Ge3Se2S (P3m1) by r²SCAN+rVV10 -> formation enthalpy -0.19 eV per atom
Na3Be2ZnP3 (Cmcm) by DFT-HSE06 -> theoretical band gap Eg 2.17 eV